Simulation summary

DFT-r2SCAN gives a two-dimensional structure of HgBr2 an electron effective mass of 0.56 electron masses.

DFT-PBE gives ScGaSi2O7 in C2 an electron effective mass of 0.62 electron masses.